Simulation summary

We ran r2SCAN on the Zn-decorated Σ13(431)/[-111] STGB in bcc-Mo (substituting for Mo, 3.95 solute atoms per nm²) and found that its nearest-neighbour Zn–Mo spacing (minimum) is 2.48 Å, its shortest Zn-Zn contact is 2.73 Å, its net Bader charge of the Zn solute atom is -0.38 e and its GB expansion along the plane normal, referenced to the clean GB is -0.10 Å.